At the r2SCAN+U level, NiCO$_{3}$ (space group No. 167) shows a bulk over shear modulus of 1.88, a longitudinal sound speed of 7.54 km/s, a transverse sound speed of 4.20 km/s, a mean sound speed of 4.68 km/s, a Debye temperature of 670 K and a minimum lattice thermal conductivity of 2.0 W/(m K). At the r²SCAN level, BaInO$_{3}$ (space group No. 221) (remark: metallic, and in good metals electrons carry most of the heat) shows a bulk over shear modulus of 2.56, a longitudinal sound speed of 5.22 km/s, a transverse sound speed of 2.64 km/s, a mean sound speed of 2.96 km/s, a Debye temperature of 357 K and a minimum lattice thermal conductivity of 0.95 W/(m K). At the r²SCAN level, Fe7Si (space group I4/mmm) (remark: metallic, and in good metals electrons carry most of the heat) shows a bulk over shear modulus of 2.35, a longitudinal sound speed of 5.99 km/s, a transverse sound speed of 3.12 km/s, a mean sound speed of 3.49 km/s, a Debye temperature of 460 K and a minimum lattice thermal conductivity of 1.3 W/(m K). According to r²SCAN, La$_{2}$Rh$_{4}$PdSb$_{3}$ (space group No. 115) (remark: metallic, and in good metals electrons carry most of the heat) has a bulk over shear modulus of 4.23, a longitudinal sound speed of 4.27 km/s, a transverse sound speed of 1.81 km/s, a mean sound speed of 2.05 km/s, a Debye temperature of 221 K and a minimum lattice thermal conductivity of 0.58 W/(m K). At the r²SCAN level, GdMgIn (space group No. 189) (remark: metallic, and in good metals electrons carry most of the heat) shows a bulk over shear modulus of 1.35, a longitudinal sound speed of 4.19 km/s, a transverse sound speed of 2.56 km/s, a mean sound speed of 2.83 km/s, a Debye temperature of 284 K and a minimum lattice thermal conductivity of 0.59 W/(m K). According to r²SCAN, Ba4Ag3Au (space group Pm) (remark: metallic, and in good metals electrons carry most of the heat) has a bulk over shear modulus of 2.13, a longitudinal sound speed of 2.60 km/s, a transverse sound speed of 1.40 km/s, a mean sound speed of 1.56 km/s, a Debye temperature of 141 K and a minimum lattice thermal conductivity of 0.28 W/(m K). At the r2SCAN+rVV10 level, C$_{12}$H$_{34}$Cl$_{2}$N$_{4}$O$_{2}$P$_{2}$Pt (space group No. 2) shows a bulk over shear modulus of 2.31, a longitudinal sound speed of 3.30 km/s, a transverse sound speed of 1.73 km/s, a mean sound speed of 1.94 km/s, a Debye temperature of 275 K and a minimum lattice thermal conductivity of 0.86 W/(m K). According to r²SCAN, Zr6AlAs2 (space group P-62m) (remark: metallic, and in good metals electrons carry most of the heat) has a bulk over shear modulus of 1.85, a longitudinal sound speed of 5.70 km/s, a transverse sound speed of 3.20 km/s, a mean sound speed of 3.56 km/s, a Debye temperature of 388 K and a minimum lattice thermal conductivity of 0.90 W/(m K).